Compound & Symmetry & System & Method & Remark & Result \\
\hline
Al2 As4 B1 Ga1 & No. 111 & (001) biaxial strain, ε = -1.2% & PBEsol & - & calculated band gap 0.59 eV \\
TeMoO6 & P4/mmm & at 4.5 GPa & rSCAN & - & calculated band gap 1.06 eV \\
Ge1 Mo1 Si1 Zr1 & No. 47 & - & PBEsol & doubtful: it relaxed to a cell whose proportions differ from the given one's by over 8% & density of states within about 0.2 eV of the Fermi level 0.546 states/eV per atom; mean Fermi velocity 5.497 10⁵ m/s \\
Mg6ZnS7 & R-3m & - & WC & - & hole mass (harmonic mean over directions) 0.881 m_e \\